Relaxed structures from a DFT study of these cases:
- C on Si's site with added F near the interface of SiO2 on the polar faces of 4H-SiC
- C on Si's site near the interface of SiO2 on the polar faces of 4H-SiC

They can include metastable forms and reference structures, such as a clean host or a free molecule. Learned potentials proposed many of the starting structures, and made any amorphous part.

A periodic cell (C92FH8O63Si119, charge -1), relaxed in r2SCAN:
283
Lattice="11.0972 0 0 -0.4268 11.089 0 -0.8096 0.6209 25.9901" pbc="T T T"
C 4.053 4.595 0.517
C 4.925 1.585 0.642
C 3.167 7.578 0.644
C 7.957 0.994 0.726
C 1.889 2.325 0.736
C 0.968 5.256 0.725
C 6.154 6.819 0.708
C 8.272 8.982 0.699
C 10.848 0.06 0.754
C 10.012 3.003 0.765
C 7.02 3.842 0.761
C 9.178 6.021 0.806
C 0.181 8.241 0.806
C 5.301 9.767 0.784
C 2.314 10.501 0.764
Si 3.622 2.85 1.235
Si 2.744 5.811 1.194
Si 6.589 2.127 1.339
Si 5.734 5.086 1.304
Si 7.028 10.272 1.278
Si 1.459 0.608 1.375
Si 0.611 3.523 1.356
Si 8.726 4.269 1.368
Si -0.23 6.539 1.437
Si 7.851 7.277 1.359
Si 4.876 8.04 1.352
Si 1.889 8.761 1.37
Si 9.98 9.45 1.382
Si 4.029 10.991 1.367
Si 9.63 1.316 1.48
C 1.47 0.613 3.249
C 6.586 2.101 3.219
C 3.62 2.85 3.155
C 0.629 3.543 3.22
C 8.722 4.302 3.231
C 5.725 5.072 3.199
C 2.735 5.802 3.15
C 7.875 7.275 3.239
C 4.877 8.027 3.233
C 7.028 10.26 3.196
C 4.028 10.983 3.242
C 9.6 1.334 3.308
C -0.235 6.516 3.285
C 1.893 8.74 3.263
C 9.996 9.468 3.262
Si 5.31 3.345 3.84
Si 2.34 4.074 3.818
Si 10.446 4.766 3.832
Si 4.438 6.299 3.844
Si 6.164 0.382 3.863
Si 3.183 1.131 3.857
Si 0.21 1.838 3.9
Si 8.293 2.576 3.864
Si 7.442 5.554 3.861
Si 1.458 7.009 3.92
Si 9.578 7.75 3.908
Si 6.593 8.519 3.868
Si 3.596 9.255 3.891
Si 0.614 9.976 3.893
Si 8.721 10.701 3.896
C 8.29 2.562 5.731
C 5.322 3.354 5.736
C 2.348 4.073 5.718
C 10.441 4.709 5.66
C 4.438 6.31 5.739
C 6.161 0.381 5.752
C 3.187 1.136 5.755
C 0.203 1.829 5.767
C 7.465 5.559 5.755
C 9.58 7.759 5.795
C 6.598 8.515 5.779
C 3.586 9.254 5.778
C 0.613 9.991 5.777
C 8.716 10.707 5.77
C 1.399 6.99 5.861
Si 0.655 3.547 6.349
Si 8.75 4.277 6.314
Si 1.488 0.625 6.406
Si 9.581 1.347 6.373
Si 6.593 2.11 6.368
Si 3.625 2.861 6.382
Si 5.741 5.094 6.364
Si 2.741 5.788 6.423
Si -0.405 6.368 6.426
Si 4.878 8.033 6.396
Si 10.009 9.501 6.409
Si 7.009 10.249 6.407
Si 4.032 10.989 6.4
Si 7.897 7.286 6.452
Si 1.866 8.757 6.456
C 8.974 4.394 8.148
C 9.588 1.372 8.243
C 6.651 2.19 8.246
C 0.7 3.503 8.217
C 5.781 5.139 8.24
C 10.008 5.691 8.25
C 1.507 0.665 8.292
C 3.663 2.878 8.277
C 2.757 5.769 8.289
C 4.91 8.059 8.284
C 1.894 8.871 8.307
C 9.97 9.628 8.274
C 6.994 10.318 8.292
C 4.063 11.049 8.292
C 8 7.365 8.359
Si 10.097 3.058 8.81
Si 7.115 3.954 8.8
F 0.808 6.941 8.806
Si 7.891 0.945 8.906
Si 4.94 1.682 8.929
Si 1.969 2.374 8.915
Si 4.067 4.61 8.907
Si 0.866 5.211 8.921
Si 6.238 6.853 8.915
Si 3.162 7.563 8.903
Si 8.283 9.121 8.921
Si 5.307 9.797 8.925
Si 2.354 10.539 8.916
Si -0.638 11.3 8.908
C 9.381 6.813 9.053
Si -0.057 8.361 9.061
C 9.177 6.297 10.537
C 10.066 3.137 10.677
C 7.021 3.912 10.652
C 7.889 0.972 10.818
C 1.931 2.439 10.83
C 4.058 4.64 10.818
C 1.019 5.346 10.836
C 6.173 6.878 10.805
C 3.177 7.596 10.822
C 8.296 9.133 10.82
C 5.312 9.82 10.834
C 2.346 10.572 10.814
C -0.654 11.329 10.808
C 4.91 1.694 10.86
C 0.173 8.389 10.892
Si 8.778 4.48 10.981
Si 1.49 0.716 11.419
Si 9.596 1.483 11.437
Si 6.633 2.229 11.419
Si 5.791 5.136 11.373
Si 2.754 5.864 11.428
Si -0.266 6.621 11.422
Si 7.888 7.384 11.388
Si 1.902 8.853 11.427
Si 7.017 10.341 11.449
Si 3.623 2.938 11.492
Si 0.609 3.641 11.461
Si 4.891 8.095 11.46
Si 10.001 9.624 11.456
Si 4.035 11.046 11.479
C 8.78 4.457 12.737
C 1.486 0.726 13.284
C 5.832 5.13 13.26
C -0.275 6.595 13.324
C 7.912 7.341 13.291
C 1.893 8.85 13.311
C 10.013 9.634 13.317
C 7.023 10.342 13.343
C 9.59 1.518 13.424
C 6.641 2.243 13.356
C 0.574 3.665 13.419
C 2.789 5.898 13.351
C 4.923 8.102 13.413
C 4.032 11.036 13.41
C 3.6 2.966 13.465
Si 8.375 2.966 13.804
Si 10.21 4.853 13.828
Si 7.655 5.504 13.756
Si 4.561 6.341 13.912
Si 1.44 7.122 13.9
Si 9.602 7.878 13.871
Si 0.63 10.096 13.907
Si 6.181 0.497 13.957
Si 3.175 1.199 13.973
Si 0.231 1.923 14.003
Si 5.367 3.465 13.951
Si 2.259 4.239 14.038
Si 6.664 8.585 13.969
Si 3.569 9.269 14.04
Si 8.724 10.851 13.956
C 8.721 4.453 15.084
H 1.29 7.186 15.35
O 4.792 6.198 15.55
O 9.536 8.009 15.506
O 6.065 0.517 15.578
O 2.965 1.086 15.611
O 5.533 3.663 15.591
O 6.986 8.623 15.61
O 0.69 10.255 15.559
O 8.717 10.595 15.595
O 0.426 1.698 15.673
O 2.008 4.519 15.664
O 3.346 8.997 15.668
Si 8.481 9.074 16.145
Si 1.541 0.594 16.235
H 8.685 4.461 16.171
Si 5.197 4.95 16.512
Si 6.224 0.794 17.142
H 10.391 1.759 17.093
Si 2.415 5.169 17.096
O 2.456 6.786 17.11
Si 3.089 8.284 17.113
O 7.444 1.833 17.335
O 3.896 4.602 17.412
O 6.286 5.319 17.649
O 8.756 9.014 17.716
O 1.657 0.455 17.841
O 4.885 1.484 17.761
O 4.55 8.209 17.794
O 6.087 10.443 17.847
O 10.014 1.555 17.962
O 2.102 9.14 18.077
O 1.515 4.62 18.329
Si 8.609 2.185 18.395
O 8.734 3.807 18.528
Si 5.588 9.107 18.626
O 8.959 6.521 18.7
Si 8.397 8.028 18.938
Si 1.487 10.361 18.946
O 6.785 8.104 19.046
Si 4.561 2.252 19.153
Si 5.887 5.079 19.241
O 2.997 2.635 19.285
O 5.495 3.523 19.414
Si 8.707 5.116 19.484
Si 1.887 3.738 19.651
H 4.836 5.974 19.715
O 0.079 10.041 19.668
O 8.163 1.477 19.786
O 4.867 9.605 19.969
O 7.23 5.273 20.13
O 0.525 3.036 20.186
O 2.514 10.707 20.174
O 4.972 1.209 20.311
O 9.05 8.619 20.28
O 9.8 4.904 20.651
Si 4.067 10.804 20.673
Si -0.997 9.714 20.829
O 2.44 4.677 20.884
Si 8.675 1.188 21.287
Si -0.516 3.633 21.29
O 9.268 11.014 21.321
O 9.525 2.504 21.726
O 1.052 6.715 21.759
O -0.239 9.029 22.089
O 7.361 0.943 22.222
Si 1.656 5.266 22.183
O 4.528 10.683 22.222
O 0.414 4.234 22.495
Si 0.181 7.636 22.77
Si 5.634 11.522 23.078
O 9.957 6.777 23.2
O 2.532 5.523 23.517
O 5.23 1.566 23.844
O 8.845 4.421 24.088
O 1.12 7.898 24.067
O 4.045 3.663 24.22
O 9.767 1.981 24.304
O 5.079 5.941 24.322
O 3.923 8.122 24.279
O 6.66 8.211 24.28
O 2.397 10.066 24.341
O 8.706 10.326 24.327
O 6.165 10.623 24.297
O 0.001 11.183 24.333
O 2.621 1.52 24.362
Si 9.59 5.846 24.468
Si 3.664 5.148 24.623
Si 4.06 2.168 24.757
Si 5.314 7.467 24.834
Si 2.435 8.514 24.788
Si 7.309 9.632 24.839
Si 1.499 11.261 24.913
Si 9.632 11.575 24.885
Si 8.802 3.077 25.034
O 7.45 2.091 25.312
O -0.091 5.641 25.276
O 8.541 6.727 25.345
H 1.014 2.945 25.63
H 6.228 4.453 25.657
H -0.637 8.822 25.701
H 4.458 10.394 25.682

A periodic cell (C92FH8O63Si119, net moment 1 μB), relaxed in r2SCAN:
283
Lattice="11.0972 0 0 -0.4268 11.089 0 -0.8096 0.6209 25.9901" pbc="T T T"
C 4.056 4.634 0.499
C 4.929 1.633 0.645
C 3.161 7.622 0.612
C 7.956 1.043 0.725
C 0.967 5.296 0.703
C 6.152 6.862 0.687
C 8.272 9.028 0.692
C 10.846 0.114 0.752
C 1.883 2.381 0.75
C 10.009 3.055 0.764
C 7.027 3.889 0.77
C 9.18 6.065 0.793
C 0.179 8.29 0.788
C 5.297 9.815 0.77
C 2.313 10.557 0.752
Si 3.622 2.897 1.23
Si 2.747 5.853 1.161
Si 6.593 2.176 1.347
Si 5.733 5.131 1.288
Si 7.848 7.321 1.339
Si 4.866 8.083 1.315
Si 1.89 8.814 1.337
Si 7.026 10.322 1.263
Si 1.454 0.66 1.372
Si 0.6 3.578 1.371
Si 8.733 4.318 1.378
Si -0.226 6.583 1.412
Si 9.978 9.502 1.369
Si 4.029 11.04 1.358
Si 9.629 1.373 1.48
C 2.742 5.84 3.122
C 6.596 2.153 3.236
C 3.617 2.896 3.158
C 5.723 5.111 3.187
C 7.873 7.314 3.215
C 4.861 8.065 3.189
C 1.899 8.798 3.229
C 9.998 9.523 3.247
C 7.029 10.311 3.181
C 4.031 11.033 3.237
C 1.465 0.668 3.252
C 9.6 1.404 3.31
C 0.617 3.608 3.251
C 8.734 4.359 3.25
C -0.218 6.561 3.257
Si 5.306 3.387 3.84
Si 2.336 4.124 3.816
Si 7.434 5.595 3.85
Si 4.44 6.34 3.817
Si 6.572 8.56 3.819
Si 6.168 0.429 3.863
Si 3.181 1.176 3.854
Si 0.206 1.897 3.913
Si 8.299 2.646 3.897
Si 10.441 4.845 3.883
Si 1.482 7.066 3.857
Si 9.587 7.795 3.865
Si 3.601 9.302 3.862
Si 0.615 10.026 3.878
Si 8.724 10.769 3.884
C 5.31 3.38 5.741
C 2.341 4.121 5.73
C 7.437 5.582 5.734
C 4.439 6.332 5.724
C 9.633 7.767 5.713
C 6.53 8.531 5.681
C 8.737 10.817 5.738
C 6.165 0.426 5.753
C 3.184 1.172 5.757
C 0.207 1.902 5.79
C 8.301 2.661 5.793
C 10.445 4.839 5.763
C 1.476 7.06 5.77
C 3.599 9.297 5.761
C 0.632 10.033 5.769
Si 1.485 0.667 6.403
Si 9.584 1.414 6.387
Si 6.591 2.143 6.383
Si 3.615 2.889 6.385
Si 0.643 3.624 6.381
Si 8.736 4.398 6.406
Si 5.729 5.108 6.358
Si 2.756 5.835 6.386
Si -0.247 6.555 6.403
Si 7.901 7.291 6.4
Si 4.883 8.054 6.363
Si 1.902 8.789 6.395
Si 10.021 9.536 6.402
Si 7.015 10.27 6.406
Si 4.039 11.021 6.391
F 8.237 8.982 7.1
C 5.705 5.109 8.243
C 1.488 0.686 8.295
C 9.574 1.425 8.268
C 6.598 2.164 8.267
C 3.614 2.889 8.286
C 0.651 3.629 8.26
C 8.781 4.526 8.317
C 2.729 5.847 8.284
C -0.402 6.529 8.32
C 4.938 8.052 8.27
C 1.908 8.768 8.287
C 10.091 9.576 8.335
C 4.026 11.022 8.292
C 8.023 7.096 8.369
C 6.968 10.339 8.364
Si 7.874 0.939 8.945
Si 4.892 1.659 8.945
Si 1.919 2.404 8.931
Si 10.047 3.146 8.867
Si 7.008 3.904 8.852
Si 4.021 4.608 8.923
Si 1.006 5.348 8.924
C 9.162 6.08 8.871
Si 6.226 6.785 8.914
Si 3.215 7.557 8.921
Si 0.177 8.281 8.928
Si 8.341 9.007 8.928
Si 5.309 9.79 8.947
Si 2.323 10.516 8.922
Si -0.644 11.291 8.933
C 9.171 6.089 10.491
C 10.062 3.094 10.726
C 6.978 3.851 10.699
C 1.913 2.412 10.839
C 4.039 4.61 10.831
C 1.059 5.337 10.826
C 6.162 6.825 10.804
C 3.197 7.566 10.829
C 0.197 8.293 10.81
C 8.308 9.049 10.824
C 5.306 9.78 10.849
C 2.325 10.524 10.813
C -0.662 11.287 10.823
C 7.886 0.936 10.852
C 4.883 1.65 10.875
Si 8.734 4.366 11.07
Si 7.897 7.29 11.348
Si 1.475 0.681 11.43
Si 5.769 5.095 11.409
Si -0.271 6.553 11.357
Si 1.897 8.798 11.432
Si 10.018 9.55 11.416
Si 9.592 1.434 11.476
Si 6.605 2.17 11.466
Si 3.604 2.904 11.513
Si 0.608 3.624 11.472
Si 2.765 5.845 11.464
Si 4.902 8.059 11.48
Si 7.025 10.283 11.453
Si 4.021 10.999 11.494
C 8.748 4.369 12.802
C 1.483 0.683 13.286
C 5.816 5.082 13.288
C -0.295 6.534 13.269
C 7.916 7.266 13.26
C 1.882 8.798 13.307
C 10.024 9.568 13.284
C 7.025 10.284 13.342
C 6.622 2.184 13.396
C 0.569 3.63 13.423
C 2.784 5.86 13.37
C 4.923 8.054 13.421
C 4.022 10.984 13.415
C 9.588 1.462 13.45
C 3.587 2.924 13.476
Si 10.196 4.803 13.847
Si 7.64 5.448 13.796
Si 9.599 7.818 13.843
Si 8.36 2.898 13.871
Si 4.554 6.302 13.941
Si 1.411 7.071 13.89
Si 0.623 10.05 13.907
Si 8.732 10.783 13.949
Si 6.173 0.431 13.978
Si 3.169 1.152 13.982
Si 0.229 1.88 14.014
Si 5.351 3.417 13.983
Si 6.671 8.524 13.958
Si 3.56 9.217 14.048
Si 2.25 4.198 14.057
C 8.72 4.416 15.136
H 1.221 7.126 15.336
O 9.546 7.938 15.478
O 6.053 0.433 15.593
O 2.965 1.036 15.615
O 5.51 3.626 15.616
O 4.787 6.165 15.572
O 7.002 8.543 15.591
O 0.68 10.218 15.555
O 8.736 10.515 15.58
O 0.435 1.666 15.676
O 1.999 4.476 15.675
O 3.326 8.944 15.666
Si 8.494 8.997 16.135
Si 1.539 0.552 16.242
H 8.699 4.447 16.222
Si 5.185 4.917 16.541
H 10.4 1.743 17.107
Si 2.397 5.133 17.112
O 2.431 6.75 17.097
Si 3.075 8.244 17.123
Si 6.221 0.742 17.155
O 7.446 1.782 17.316
O 3.879 4.577 17.432
O 6.278 5.284 17.669
O 8.758 8.947 17.703
O 4.884 1.445 17.761
O 4.537 8.171 17.797
O 1.232 11.511 17.843
O 6.084 10.396 17.867
O 10.01 1.518 17.964
O 2.088 9.105 18.077
O 1.496 4.58 18.338
Si 8.601 2.149 18.387
O 8.724 3.772 18.514
Si 5.578 9.061 18.642
O 8.951 6.476 18.699
Si 8.39 7.981 18.941
O 6.778 8.059 19.049
Si 1.478 10.326 18.951
Si 4.557 2.211 19.156
O 2.995 2.6 19.284
Si 5.887 5.036 19.265
O 5.494 3.478 19.417
Si 8.706 5.072 19.484
O 0.058 10.021 19.648
Si 1.883 3.699 19.659
H 4.837 5.929 19.744
O 8.145 1.452 19.777
O 4.853 9.554 19.984
O 7.234 5.225 20.144
O 0.53 2.988 20.201
O 2.502 10.663 20.182
O 4.964 1.162 20.308
O 9.045 8.586 20.275
O 9.809 4.866 20.639
Si 4.056 10.761 20.68
Si 10.085 9.695 20.814
O 2.435 4.649 20.882
Si 8.659 1.167 21.277
Si -0.516 3.599 21.294
O 9.243 10.986 21.307
O 9.517 2.475 21.723
O 1.05 6.7 21.745
O -0.232 9.031 22.07
O 7.343 0.934 22.212
Si 1.649 5.25 22.174
O 4.518 10.659 22.231
O 0.408 4.219 22.497
Si 0.191 7.639 22.747
Si 5.618 11.523 23.069
O 9.96 6.796 23.186
O 2.527 5.516 23.508
O 5.213 1.57 23.83
O 1.136 7.916 24.038
O 8.828 4.458 24.078
O 4.102 3.7 24.221
O 9.758 2.031 24.306
O 5.077 5.989 24.303
O 3.93 8.18 24.258
O 6.674 8.247 24.27
O 2.381 10.115 24.326
O 8.706 10.375 24.324
O 6.158 10.656 24.307
O -0.004 11.239 24.326
O 2.617 1.583 24.366
Si 9.587 5.874 24.453
Si 3.675 5.178 24.604
Si 4.07 2.205 24.751
Si 5.316 7.513 24.81
Si 2.435 8.559 24.755
Si 7.314 9.671 24.83
Si 1.495 11.318 24.9
Si 9.629 11.626 24.879
Si 8.792 3.124 25.03
O 7.436 2.146 25.315
O -0.094 5.662 25.266
O 8.547 6.76 25.337
H 0.994 3.012 25.645
H 6.248 4.494 25.665
H -0.646 8.871 25.682
H 4.454 10.452 25.668

A periodic cell (C92FH8O63Si119, charge +1), relaxed in r2SCAN:
283
Lattice="11.0972 0 0 -0.4268 11.089 0 -0.8096 0.6209 25.9901" pbc="T T T"
C 4.045 4.593 0.513
C 4.916 1.584 0.641
C 3.161 7.577 0.64
C 7.952 0.992 0.725
C 1.883 2.324 0.737
C 0.96 5.254 0.721
C 6.146 6.817 0.703
C 8.267 8.98 0.698
C 10.844 0.059 0.752
C 10.005 3 0.767
C 7.011 3.839 0.759
C 9.17 6.018 0.803
C 0.175 8.238 0.806
C 5.296 9.767 0.784
C 2.308 10.499 0.764
Si 3.616 2.85 1.223
Si 2.737 5.811 1.179
Si 6.58 2.123 1.327
Si 0.603 3.521 1.347
Si 5.724 5.085 1.289
Si 7.842 7.275 1.345
Si 4.869 8.038 1.337
Si 7.025 10.271 1.265
Si 1.452 0.606 1.368
Si 8.718 4.264 1.357
Si -0.238 6.536 1.427
Si 1.884 8.758 1.358
Si 9.974 9.449 1.369
Si 4.022 10.991 1.357
Si 9.628 1.312 1.473
C 6.576 2.097 3.216
C 3.613 2.851 3.156
C 0.624 3.545 3.222
C 8.71 4.296 3.23
C 5.713 5.07 3.195
C 2.725 5.804 3.152
C 7.862 7.273 3.234
C 4.869 8.028 3.229
C 7.026 10.26 3.196
C 4.022 10.982 3.242
C 1.464 0.614 3.255
C 9.6 1.33 3.311
C -0.249 6.513 3.286
C 1.885 8.737 3.265
C 9.993 9.468 3.258
Si 3.18 1.133 3.846
Si 8.284 2.563 3.847
Si 5.303 3.343 3.828
Si 2.334 4.078 3.806
Si 10.435 4.761 3.816
Si 7.427 5.55 3.842
Si 4.429 6.301 3.828
Si 6.16 0.378 3.851
Si 0.207 1.843 3.896
Si 1.442 7.006 3.909
Si 9.562 7.754 3.883
Si 6.584 8.522 3.851
Si 3.59 9.255 3.873
Si 0.61 9.976 3.881
Si 8.721 10.698 3.89
C 6.161 0.371 5.75
C 8.279 2.531 5.72
C 5.317 3.351 5.737
C 2.344 4.086 5.726
C 10.412 4.686 5.653
C 7.441 5.548 5.748
C 4.428 6.317 5.74
C 3.188 1.14 5.757
C 0.208 1.844 5.782
C 9.54 7.774 5.777
C 6.585 8.521 5.772
C 3.58 9.255 5.775
C 0.616 9.991 5.784
C 8.73 10.7 5.78
C 1.357 6.984 5.875
Si 0.649 3.576 6.334
Si 8.712 4.244 6.279
Si 5.727 5.09 6.349
Si 1.492 0.634 6.394
Si 9.587 1.342 6.365
Si 6.584 2.096 6.358
Si 3.624 2.865 6.374
Si 2.73 5.809 6.391
Si 10.55 6.346 6.402
Si 7.864 7.277 6.423
Si 4.875 8.041 6.377
Si 1.871 8.746 6.409
Si 10.017 9.484 6.394
Si 7.017 10.247 6.397
Si 4.034 10.992 6.386
C 9.479 5.669 8.01
C 8.896 4.257 8.135
C 9.622 1.35 8.245
C 6.637 2.161 8.245
C 0.697 3.635 8.233
C 5.794 5.149 8.238
C 1.517 0.683 8.294
C 3.664 2.899 8.281
C 2.819 5.841 8.301
C 4.911 8.089 8.28
C 1.977 8.867 8.306
C 10.049 9.515 8.296
C 7.034 10.322 8.294
C 4.084 11.055 8.289
C 7.913 7.434 8.363
F 0.396 6.868 8.608
Si 10.119 3.047 8.828
Si 7.079 3.898 8.794
Si 7.906 0.949 8.914
Si 4.941 1.683 8.937
Si 1.971 2.405 8.925
Si 4.11 4.614 8.925
Si 6.175 6.873 8.925
Si 3.229 7.594 8.945
Si 5.338 9.816 8.937
Si 2.402 10.584 8.931
Si -0.619 11.279 8.917
Si 1.232 5.227 8.997
C 8.894 6.491 8.981
Si 0.329 8.553 9.03
Si 8.311 9.145 8.964
C 9.069 6.235 10.467
C 10.079 3.133 10.686
C 7.008 3.895 10.652
C 7.901 0.971 10.826
C 1.935 2.448 10.832
C 4.061 4.644 10.831
C 1.058 5.37 10.827
C 6.154 6.878 10.806
C 3.201 7.609 10.846
C 0.216 8.381 10.837
C 8.314 9.121 10.839
C 5.329 9.826 10.843
C 2.359 10.572 10.821
C -0.64 11.321 10.807
C 4.91 1.693 10.868
Si 8.753 4.419 11.013
Si -0.279 6.621 11.33
Si 1.499 0.719 11.431
Si 6.633 2.217 11.442
Si 5.795 5.131 11.394
Si 7.858 7.376 11.4
Si 10.021 9.618 11.449
Si 9.606 1.473 11.456
Si 3.63 2.937 11.514
Si 0.618 3.642 11.473
Si 2.794 5.884 11.48
Si 4.909 8.111 11.494
Si 1.934 8.858 11.467
Si 7.032 10.343 11.47
Si 4.051 11.049 11.502
C 8.773 4.441 12.752
C -0.292 6.595 13.235
C 1.496 0.729 13.284
C 5.836 5.129 13.27
C 7.912 7.332 13.282
C 1.898 8.85 13.326
C 10.032 9.623 13.299
C 9.603 1.513 13.431
C 6.646 2.239 13.371
C 0.582 3.675 13.411
C 2.797 5.903 13.372
C 4.933 8.106 13.429
C 7.035 10.34 13.352
C 4.04 11.033 13.419
C 3.605 2.967 13.473
Si 8.381 2.956 13.83
Si 10.212 4.854 13.817
Si 7.656 5.498 13.773
Si 9.605 7.874 13.849
Si 4.576 6.346 13.941
Si 1.421 7.117 13.884
Si 0.636 10.101 13.92
Si 6.189 0.492 13.981
Si 3.183 1.197 13.989
Si 0.243 1.925 14.014
Si 5.373 3.463 13.974
Si 6.675 8.585 13.985
Si 8.74 10.84 13.962
Si 2.265 4.237 14.059
Si 3.577 9.269 14.069
C 8.739 4.465 15.094
H 1.199 7.15 15.326
O 9.557 7.986 15.479
O 6.066 0.505 15.59
O 2.97 1.079 15.617
O 5.54 3.67 15.602
O 4.817 6.202 15.563
O 7.013 8.605 15.61
O 0.686 10.265 15.56
O 8.751 10.567 15.588
O 0.445 1.711 15.67
O 2 4.511 15.668
O 3.337 8.991 15.676
H 8.715 4.484 16.181
Si 8.512 9.049 16.152
Si 1.546 0.598 16.256
Si 5.203 4.952 16.54
H 10.412 1.802 17.135
Si 2.404 5.167 17.11
O 2.44 6.785 17.073
Si 3.081 8.279 17.133
Si 6.232 0.782 17.163
O 7.458 1.817 17.328
O 3.888 4.607 17.41
O 6.29 5.316 17.669
O 8.785 8.984 17.714
O 4.893 1.475 17.769
O 4.544 8.198 17.799
O 6.093 10.422 17.843
O 1.659 0.453 17.852
O 10.018 1.542 17.978
O 2.087 9.135 18.078
O 1.508 4.614 18.335
Si 8.61 2.176 18.407
O 8.734 3.799 18.521
Si 5.591 9.093 18.634
O 8.965 6.505 18.699
Si 8.405 8.009 18.946
O 6.792 8.09 19.033
Si 1.48 10.354 18.963
Si 4.564 2.244 19.165
O 3.001 2.632 19.277
Si 5.897 5.07 19.269
O 5.5 3.514 19.416
Si 8.717 5.102 19.49
Si 1.887 3.728 19.659
H 4.844 5.964 19.738
O 0.068 10.04 19.67
O 8.15 1.469 19.79
O 4.87 9.596 19.973
O 7.244 5.26 20.146
O 0.531 3.017 20.192
O 2.514 10.692 20.182
O 4.968 1.198 20.321
O 9.048 8.61 20.285
O 9.815 4.891 20.648
Si 4.067 10.791 20.681
Si -1.004 9.71 20.835
O 2.439 4.672 20.884
Si 8.668 1.182 21.291
Si -0.511 3.618 21.295
O 9.257 11.006 21.326
O 9.522 2.496 21.728
O 1.048 6.711 21.758
O -0.241 9.03 22.093
O 7.356 0.939 22.231
Si 1.651 5.262 22.18
O 4.526 10.668 22.23
O 0.415 4.226 22.501
Si 0.176 7.633 22.764
Si 5.629 11.515 23.079
O 9.952 6.776 23.198
O 2.526 5.526 23.517
O 5.224 1.558 23.848
O 8.832 4.422 24.093
O 1.11 7.895 24.07
O 4.042 3.661 24.221
O 9.763 1.981 24.305
O 5.079 5.935 24.325
O 3.918 8.118 24.276
O 6.66 8.206 24.279
O 2.397 10.066 24.344
O 8.702 10.322 24.329
O 6.157 10.622 24.308
O -0.005 11.175 24.333
O 2.609 1.523 24.366
Si 9.584 5.845 24.46
Si 3.66 5.147 24.61
Si 4.052 2.165 24.747
Si 5.31 7.464 24.822
Si 2.428 8.511 24.775
Si 7.305 9.628 24.83
Si 1.493 11.259 24.905
Si 9.627 11.573 24.875
Si 8.795 3.075 25.027
O 7.446 2.088 25.317
O -0.1 5.631 25.279
O 8.542 6.73 25.347
H 1.007 2.941 25.63
H 6.219 4.45 25.654
H -0.642 8.817 25.7
H 4.454 10.395 25.681
